{"compound": "wurtzite beryllium monoxide", "system": "C_Be, defects of charge +2 at 1 × 10²⁰ cm⁻³, no scattering by free electrons or holes", "method": "HSE06 (partly with r2SCAN force constants) + T-matrix and Boltzmann transport", "remark": "the same calculation in r2SCAN missed its lab check on dopants that give free carriers; the defect's scattering is probably a little low", "mean phonon-defect scattering rate from the force-constant change alone (3 THz) [ns⁻¹]": 0.19, "mean phonon-defect scattering rate from the force-constant change alone (4 THz) [ns⁻¹]": 0.71, "mean phonon-defect scattering rate from the force-constant change alone (6 THz) [ns⁻¹]": 5.7, "mean phonon-defect scattering rate from the force-constant change alone (8 THz) [ns⁻¹]": 33, "mean phonon-defect scattering rate from the force-constant change alone (12 THz) [ns⁻¹]": 160, "mean phonon-defect scattering rate from the force-constant change alone (16 THz) [ns⁻¹]": 210}
{"compound": "beta-carborundum", "system": "Cr_C, Q = +1 e, N_unpaired = 3, Cr shifted off the lattice site (quasi-interstitial with adjacent vacancy), free-carrier scattering omitted, N_defect = 1 x 10^20 cm^-3", "method": "PBEsol (partly with r2SCAN force constants) + T-matrix and Boltzmann transport", "remark": "the same calculation in r2SCAN missed its lab check on dopants that give free carriers; the defect's scattering is probably a little low; leaves out scattering by the defect's spin or reorientation", "mean phonon-defect scattering rate from the force-constant change alone (2 THz) [ns⁻¹]": 2.2, "mean phonon-defect scattering rate from the force-constant change alone (3 THz) [ns⁻¹]": 42, "mean phonon-defect scattering rate from the force-constant change alone (4 THz) [ns⁻¹]": 230, "mean phonon-defect scattering rate from the force-constant change alone (6 THz) [ns⁻¹]": 94, "mean phonon-defect scattering rate from the force-constant change alone (8 THz) [ns⁻¹]": 180, "mean phonon-defect scattering rate from the force-constant change alone (12 THz) [ns⁻¹]": 160}
{"compound": "magnesium monoxide", "system": "Cl_O, defects of charge +1 at 1 × 10²⁰ cm⁻³, no scattering by free electrons or holes", "method": "HSE06 (partly with r2SCAN force constants) + T-matrix and Boltzmann transport", "remark": "the same calculation in r2SCAN missed its lab check on dopants that give free carriers; the defect's scattering is probably a little low", "mean phonon-defect scattering rate from the force-constant change alone (2 THz) [ns⁻¹]": 0.093, "mean phonon-defect scattering rate from the force-constant change alone (3 THz) [ns⁻¹]": 0.64, "mean phonon-defect scattering rate from the force-constant change alone (4 THz) [ns⁻¹]": 2.6, "mean phonon-defect scattering rate from the force-constant change alone (6 THz) [ns⁻¹]": 27, "mean phonon-defect scattering rate from the force-constant change alone (8 THz) [ns⁻¹]": 180, "mean phonon-defect scattering rate from the force-constant change alone (12 THz) [ns⁻¹]": 200}
{"compound": "carbon", "space_group": "Fd-3m, no. 227", "system": "F_C, q = -1, S = 2/2, without phonon–carrier scattering, n_def = 1×10²⁰ cm⁻³", "method": "PBEsol (partly with r2SCAN force constants) + T-matrix and Boltzmann transport", "remark": "the same calculation in r2SCAN missed its lab check on dopants that give free carriers; leaves out scattering by the defect's spin or reorientation; from a small supercell, whose images affect the defect strongly", "mean phonon-defect scattering rate from the force-constant change alone (4 THz) [ns⁻¹]": 0.60, "mean phonon-defect scattering rate from the force-constant change alone (6 THz) [ns⁻¹]": 4.1, "mean phonon-defect scattering rate from the force-constant change alone (8 THz) [ns⁻¹]": 54, "mean phonon-defect scattering rate from the force-constant change alone (12 THz) [ns⁻¹]": 130, "mean phonon-defect scattering rate from the force-constant change alone (16 THz) [ns⁻¹]": 140, "mean phonon-defect scattering rate from the force-constant change alone (24 THz) [ns⁻¹]": 120}
{"compound": "elemental silicon", "system": "Ti_Si, with 1 × 10²⁰ cm⁻³ of charge-neutral defects", "method": "PBEsol (partly with r2SCAN force constants) + T-matrix and Boltzmann transport", "remark": "the same calculation in r2SCAN missed its lab check; from a small supercell, whose images affect the defect strongly", "mean phonon-defect scattering rate from the force-constant change alone (1 THz) [ns⁻¹]": 0.71, "mean phonon-defect scattering rate from the force-constant change alone (1.5 THz) [ns⁻¹]": 4.6, "mean phonon-defect scattering rate from the force-constant change alone (2 THz) [ns⁻¹]": 28, "mean phonon-defect scattering rate from the force-constant change alone (3 THz) [ns⁻¹]": 280, "mean phonon-defect scattering rate from the force-constant change alone (4 THz) [ns⁻¹]": 160, "mean phonon-defect scattering rate from the force-constant change alone (6 THz) [ns⁻¹]": 110}
{"compound": "wurtzite ZnO", "space_group": "P63mc", "system": "Au on Zn's site, charge -1, Au relaxed off the site, no free-carrier scattering, 1e20 defects/cm³", "method": "r2SCAN + T-matrix and Boltzmann transport", "remark": "this method missed its lab check on dopants that give free carriers; the defect's scattering is probably a little low; the longest shear waves are probably too slow", "mean phonon-defect scattering rate from the force-constant change alone (0.5 THz) [ns⁻¹]": 0.054, "mean phonon-defect scattering rate from the force-constant change alone (1 THz) [ns⁻¹]": 0.78}
{"compound": "indium monoarsenide", "system": "Te_As, defects of charge +1 at 1 × 10²⁰ cm⁻³, no scattering by free electrons or holes", "method": "HSE06 (partly with r2SCAN force constants) + T-matrix and Boltzmann transport", "remark": "the same calculation in r2SCAN missed its lab check on dopants that give free carriers; the defect's scattering is probably a little low", "mean phonon-defect scattering rate from the force-constant change alone (0.5 THz) [ns⁻¹]": 0.013, "mean phonon-defect scattering rate from the force-constant change alone (1 THz) [ns⁻¹]": 0.64, "mean phonon-defect scattering rate from the force-constant change alone (1.5 THz) [ns⁻¹]": 13, "mean phonon-defect scattering rate from the force-constant change alone (2 THz) [ns⁻¹]": 10}
{"compound": "zincblende boron monophosphide", "space_group": "F-43m, no. 216", "system": "Cu_i, defects of charge +1 at 1 × 10²⁰ cm⁻³, no scattering by free electrons or holes", "method": "PBEsol (partly with r2SCAN force constants) + T-matrix and Boltzmann transport", "remark": "the same calculation in r2SCAN missed its lab check on dopants that give free carriers", "mean phonon-defect scattering rate from the force-constant change alone (1.5 THz) [ns⁻¹]": 0.035, "mean phonon-defect scattering rate from the force-constant change alone (2 THz) [ns⁻¹]": 0.12, "mean phonon-defect scattering rate from the force-constant change alone (3 THz) [ns⁻¹]": 0.65, "mean phonon-defect scattering rate from the force-constant change alone (4 THz) [ns⁻¹]": 2.5, "mean phonon-defect scattering rate from the force-constant change alone (6 THz) [ns⁻¹]": 25, "mean phonon-defect scattering rate from the force-constant change alone (8 THz) [ns⁻¹]": 45}
{"compound": "gallium mononitride", "system": "Si_N, defects of charge -1 at 1 × 10²⁰ cm⁻³, no scattering by free electrons or holes", "method": "r2SCAN + T-matrix and Boltzmann transport", "remark": "this method missed its lab check on dopants that give free carriers; the defect's scattering is probably a little low; the change in the bonds probably reaches beyond the atoms calculated", "mean phonon-defect scattering rate from the force-constant change alone (1 THz) [ns⁻¹]": 0.079, "mean phonon-defect scattering rate from the force-constant change alone (1.5 THz) [ns⁻¹]": 0.42, "mean phonon-defect scattering rate from the force-constant change alone (2 THz) [ns⁻¹]": 1.5, "mean phonon-defect scattering rate from the force-constant change alone (3 THz) [ns⁻¹]": 13, "mean phonon-defect scattering rate from the force-constant change alone (4 THz) [ns⁻¹]": 91, "mean phonon-defect scattering rate from the force-constant change alone (6 THz) [ns⁻¹]": 69}
{"compound": "zincblende Ge0.5Si0.5", "space_group": "F-43m, no. 216", "system": "Cr_Si, ordered supercell, q = 0, 2 unpaired spins, defect density 1e20 cm⁻³", "method": "PBEsol (partly with r2SCAN force constants) + T-matrix and Boltzmann transport", "remark": "the same calculation in r2SCAN missed its lab check; leaves out scattering by the defect's spin or reorientation; from a small supercell, whose images affect the defect strongly; the real, disordered material conducts heat much less well", "mean phonon-defect scattering rate from the force-constant change alone (0.5 THz) [ns⁻¹]": 0.040, "mean phonon-defect scattering rate from the force-constant change alone (1 THz) [ns⁻¹]": 0.74, "mean phonon-defect scattering rate from the force-constant change alone (1.5 THz) [ns⁻¹]": 5.4, "mean phonon-defect scattering rate from the force-constant change alone (2 THz) [ns⁻¹]": 65, "mean phonon-defect scattering rate from the force-constant change alone (3 THz) [ns⁻¹]": 80, "mean phonon-defect scattering rate from the force-constant change alone (4 THz) [ns⁻¹]": 71}
{"compound": "beta-gallium sesquioxide", "space_group": "C2/m, no. 12", "system": "Ca_Ga, 1×10²⁰ defects per cm³ on octahedral gallium sites, each of charge -1, ignoring scattering by free electrons and holes", "method": "PBEsol (partly with r2SCAN force constants) + T-matrix and Boltzmann transport", "remark": "the same calculation in r2SCAN missed its lab check on dopants that give free carriers; the defect's scattering is probably a little low", "mean phonon-defect scattering rate from the force-constant change alone (1.5 THz) [ns⁻¹]": 1.9, "mean phonon-defect scattering rate from the force-constant change alone (2 THz) [ns⁻¹]": 9.0, "mean phonon-defect scattering rate from the force-constant change alone (3 THz) [ns⁻¹]": 69, "mean phonon-defect scattering rate from the force-constant change alone (4 THz) [ns⁻¹]": 56, "mean phonon-defect scattering rate from the force-constant change alone (6 THz) [ns⁻¹]": 44}
{"compound": "gallium monophosphide", "system": "C_Ga, charge state -1, off-center C, free-carrier scattering neglected, defect concentration 1×10²⁰ cm⁻³", "method": "r2SCAN + T-matrix and Boltzmann transport", "remark": "this method missed its lab check on dopants that give free carriers; the defect's scattering is probably a little low", "mean phonon-defect scattering rate from the force-constant change alone (0.5 THz) [ns⁻¹]": 0.015, "mean phonon-defect scattering rate from the force-constant change alone (1 THz) [ns⁻¹]": 0.31, "mean phonon-defect scattering rate from the force-constant change alone (1.5 THz) [ns⁻¹]": 2.5, "mean phonon-defect scattering rate from the force-constant change alone (2 THz) [ns⁻¹]": 18, "mean phonon-defect scattering rate from the force-constant change alone (3 THz) [ns⁻¹]": 55}
{"compound": "boron nitride", "space_group": "F-43m, no. 216", "system": "H_i, defects of charge +1 at 1 × 10²⁰ cm⁻³, no scattering by free electrons or holes", "method": "HSE06 (partly with r2SCAN force constants) + T-matrix and Boltzmann transport", "remark": "the same calculation in r2SCAN missed its lab check on dopants that give free carriers; the defect's scattering is probably a little low; from a small supercell, whose images affect the defect strongly; rough, as an atom is too loosely held to be harmonic", "mean phonon-defect scattering rate from the force-constant change alone (3 THz) [ns⁻¹]": 0.26, "mean phonon-defect scattering rate from the force-constant change alone (4 THz) [ns⁻¹]": 0.97, "mean phonon-defect scattering rate from the force-constant change alone (6 THz) [ns⁻¹]": 9.4, "mean phonon-defect scattering rate from the force-constant change alone (8 THz) [ns⁻¹]": 110, "mean phonon-defect scattering rate from the force-constant change alone (12 THz) [ns⁻¹]": 58, "mean phonon-defect scattering rate from the force-constant change alone (16 THz) [ns⁻¹]": 52}
{"compound": "beta-trisilicon tetranitride", "system": "As_i, defect charge +2, spin moment 1 μB, 1×10²⁰ defects per cm³, phonon-electron scattering not included", "method": "HSE06 (partly with r2SCAN force constants) + T-matrix and Boltzmann transport", "remark": "the same calculation in r2SCAN missed its lab check on dopants that give free carriers; the defect's scattering is probably a little low; leaves out scattering by the defect's spin or reorientation; this method makes the pure crystal's conductivity far too high; rough, as an atom is too loosely held to be harmonic", "mean phonon-defect scattering rate from the force-constant change alone (2 THz) [ns⁻¹]": 0.39, "mean phonon-defect scattering rate from the force-constant change alone (3 THz) [ns⁻¹]": 3.2, "mean phonon-defect scattering rate from the force-constant change alone (4 THz) [ns⁻¹]": 6.1, "mean phonon-defect scattering rate from the force-constant change alone (6 THz) [ns⁻¹]": 81, "mean phonon-defect scattering rate from the force-constant change alone (8 THz) [ns⁻¹]": 140, "mean phonon-defect scattering rate from the force-constant change alone (12 THz) [ns⁻¹]": 120}
{"compound": "indium monophosphide", "system": "Y_In, with 1 × 10²⁰ cm⁻³ of charge-neutral defects", "method": "r2SCAN + T-matrix and Boltzmann transport", "remark": "this method missed its lab check", "mean phonon-defect scattering rate from the force-constant change alone (0.5 THz) [ns⁻¹]": 0.11, "mean phonon-defect scattering rate from the force-constant change alone (1 THz) [ns⁻¹]": 2.8, "mean phonon-defect scattering rate from the force-constant change alone (1.5 THz) [ns⁻¹]": 42, "mean phonon-defect scattering rate from the force-constant change alone (2 THz) [ns⁻¹]": 41, "mean phonon-defect scattering rate from the force-constant change alone (3 THz) [ns⁻¹]": 13}
{"compound": "tetragonal rutile tin(IV) oxide", "system": "Nb_Sn, defects of charge +1 at 1 × 10²⁰ cm⁻³, no scattering by free electrons or holes", "method": "r2SCAN + T-matrix and Boltzmann transport", "remark": "this method missed its lab check on dopants that give free carriers; the defect's scattering is probably a little low; the change in the bonds probably reaches beyond the atoms calculated", "mean phonon-defect scattering rate from the force-constant change alone (1.5 THz) [ns⁻¹]": 0.41, "mean phonon-defect scattering rate from the force-constant change alone (2 THz) [ns⁻¹]": 4.1, "mean phonon-defect scattering rate from the force-constant change alone (3 THz) [ns⁻¹]": 35, "mean phonon-defect scattering rate from the force-constant change alone (4 THz) [ns⁻¹]": 35, "mean phonon-defect scattering rate from the force-constant change alone (6 THz) [ns⁻¹]": 22, "mean phonon-defect scattering rate from the force-constant change alone (8 THz) [ns⁻¹]": 66}